Calculated properties

Hg2ZnMgS4 in I-42m, No. 121 by r2SCAN meta-GGA (remark: without LO-TO splitting) → highest-frequency Γ mode without LO–TO splitting 335 cm⁻¹
Cd2Si2P3Sb in C2, No. 5 by DFT (PBEsol) (remark: without LO-TO splitting) → highest-frequency Γ mode without LO–TO splitting 465 cm⁻¹
ZrSSe in P-3m1, No. 164, on the lattice of PtSSe by rVV10 (remark: without LO-TO splitting) → highest-frequency Γ mode without LO–TO splitting 353 cm⁻¹
Ga5In2Sb7 in R3m, No. 160 by DFT (PBEsol) (remark: without LO-TO splitting) → highest-frequency Γ mode without LO–TO splitting 213 cm⁻¹
Ag3BaSi in I4mm, No. 107 by PET-OMAD-S (machine-learned potential) (remark: without LO-TO splitting) → highest-frequency Γ mode without LO–TO splitting 271 cm⁻¹
BaSr2CaSe4 in P2/m, -2% uniaxial strain along [100] by DFT (PBEsol) (remark: without LO-TO splitting) → highest-frequency Γ mode without LO–TO splitting 188 cm⁻¹
ZrV3C4 in Pmm2, on the lattice of TiV3C4 by GFN1-xTB (tight binding) (remark: without LO-TO splitting) → highest-frequency Γ mode without LO–TO splitting 803 cm⁻¹
Cd3MgS3Se in P3m1, No. 156, +2.4% biaxial strain in the (0001) plane, other dimensions held by r2SCAN meta-GGA (remark: without LO-TO splitting) → highest-frequency Γ mode without LO–TO splitting 308 cm⁻¹
GaIn2PAs2 in I-4m2, No. 119 by r2SCAN meta-GGA (remark: without LO-TO splitting) → highest-frequency Γ mode without LO–TO splitting 318 cm⁻¹
GaSrAs in P3m1, No. 156 by DFT (PBEsol) (remark: without LO-TO splitting) → highest-frequency Γ mode without LO–TO splitting 191 cm⁻¹
Cu10PtCo in C2/m, No. 12, at 3 GPa by MACE-MPA-0 (machine-learned potential) (remark: without LO-TO splitting) → highest-frequency Γ mode without LO–TO splitting 252 cm⁻¹
GaIn4P3As2 in R3m, No. 160 by PET-MAD-S 1.6 (machine-learned potential) (remark: without LO-TO splitting) → highest-frequency Γ mode without LO–TO splitting 335 cm⁻¹
Ta2Ba2O7 in Imma, No. 74, +2.4% shear strain between [001] and [010] by DFT (PBEsol) (remark: without LO-TO splitting) → highest-frequency Γ mode without LO–TO splitting 849 cm⁻¹
ordered In0.75Ga0.25P in P3m1, No. 156 by GFN1-xTB (tight binding) (remark: without LO-TO splitting) → highest-frequency Γ mode without LO–TO splitting 362 cm⁻¹
B4N2PAs in P3m1, No. 156, at 6 GPa by PET-OMat-S (machine-learned potential) (remark: without LO-TO splitting) → highest-frequency Γ mode without LO–TO splitting 954 cm⁻¹
CrAu5 in Cmmm, on the lattice of WAu5 by DFT (PBEsol) (remark: without LO-TO splitting) → highest-frequency Γ mode without LO–TO splitting 192 cm⁻¹